Computed values

At the SevenNet-l3i5 (machine-learned potential) level, orthorhombic Y3Sb2As in Immm, orthorhombic shows a transverse speed of sound in a polycrystal of 2.324 km/s and an elastic Debye temperature of 253.3 K.
According to DFT (PBE), cubic In4PN3 in P-43m, cubic has a transverse speed of sound in a polycrystal of 2.626 km/s and an elastic Debye temperature of 331.5 K.
According to SevenNet-0 (machine-learned potential), monoclinic MgCd4HgSe4S2 in Cm, monoclinic has a transverse speed of sound in a polycrystal of 1.662 km/s and an elastic Debye temperature of 182.7 K.
According to GFN1-xTB (tight binding), cubic Al3GaAs4 in P-43m, cubic has a transverse speed of sound in a polycrystal of 2.592 km/s and an elastic Debye temperature of 306.9 K.